r²SCAN run on kyawthuite (BiSbO₄), no spin finished: formation energy = -1.08 eV/atom
r²SCAN run on Th₃Ni₃As₄ (space group I4̄3d) finished: magnetic moment = 0.00 μB/atom
r2SCAN+rVV10 run on BaCuIn₃ (space group I4mm) finished: magnetic moment = 0.00 μB/atom
r2SCANh run on pyrophanite (MnTiO₃) finished: formation energy = -2.90 eV/atom [measured: formation enthalpy -1358.6 kJ/mol (pyrophanite, 298.15 K)]
r²SCAN run on Ba₃Fe₂WO₉ (space group P6₃mc) finished: bulk modulus = 128 GPa
r²SCAN run on Bi₈CuGa₁₆S₃₁ (space group P1) finished: volume = 24.9 Å³/atom
r²SCAN run on Y₈VNi₇Bi₈ (space group F4̄3m) finished: shear modulus = 48 GPa, Young's modulus = 122 GPa
PBEsol run on Ti₄₇ReIn₁₆ (space group Cm) finished: shear modulus = 45 GPa, Young's modulus = 119 GPa
r²SCAN run on beta-Ca2SiO4 (space group P21/c) finished: formation energy = -3.31 eV/atom [measured: formation enthalpy -3.339 eV/atom (β (larnite), 298.15 K)]
r2SCAN+rVV10 run on Tl₂SnAs₂O₆ (space group P3̄m1) finished: shear modulus = 20 GPa, Young's modulus = 54 GPa
r²SCAN run on MnGa₂ (space group P1̄), (11̄1) facet finished: surface energy = 0.82 J/m2
r2SCAN+rVV10 run on Bi2InSe4 (space group R-3m) finished: barrier to sliding = 2.55 meV/Å², barrier to sliding, at the harder gap if there are two = 2.55 meV/Å²